## tetragonal SrCuGe3 [#107]
r2SCAN results
bulk modulus: 72 GPa

## tetragonal Rh2NbSn [#139]
r2SCAN results
resistivity times mean free path along worst axis: 19.9 ×10⁻¹⁶ Ω m²
spin polarisation of current: 25 %

## trigonal TlAgSnBr6 [#163]
r2SCAN+rVV10 results
mean Bader charge (Tl): 0.72 e
mean Bader charge (Ag): 0.55 e
mean Bader charge (Sn): 1.78 e
mean Bader charge (Br): -0.51 e

## trigonal FeTiAsO6 [#163]
r2SCAN+SOC results
magnetic anisotropy constant: -0.32 MJ/m³
magnetic anisotropy energy: -0.18 meV per magnetic atom